PBEsol+D3(BJ) gives the (010) surface of Ga2AlAs2Sb (space group Imm2) (4.1 Å film) (remark: doubtful: it includes the strain energy of another functional's geometry) a surface energy of 0.8 J/m2.